r2SCAN+rVV10 gives HgNa₂SiTe₄ (C2) a calculated band gap of 1.60 eV. r2SCAN+rVV10 gives La5Bi2Sb2 (Cmce) an elongation of the equilibrium shape of 1.02, a flatness of the equilibrium shape of 1.11, a share of the equilibrium shape on its main form of face of 22 %, a mean surface energy of the equilibrium shape of 0.889 J/m², a formation energy of a 5 nm particle of -1.006 eV per atom and a sphericity of the equilibrium shape of 0.96. DFT-r2SCAN gives the (0 2 1) surface of Ga₂AuTm (Cmcm) a work function of 3.44 eV. DFT-r2SCAN gives the (0 0 1) surface of Re₃W₂Ti₃ (Immm) (remark: on the first side of (001), next to Re and Ti) an energy of H2O's fragments side by side in r2SCAN of -3.15 eV. DFT-r2SCAN gives ZrScC₂ (R3̄m) a shear modulus of 121 GPa and a Young's modulus of 299 GPa. DFT-r2SCAN gives the (1 0 0) surface of Ti₄Sr₃BaO₁₂ (I4mm) a surface energy of 1.30 J/m². DFT-r2SCAN predicts that the (101̄2) surface of Sc₅Ge₃ (P6₃/mcm) has a surface energy of 1.36 J/m². DFT-r2SCAN predicts that the (202̄1) surface of D024 Pd₃Th has a surface energy of 1.53 J/m².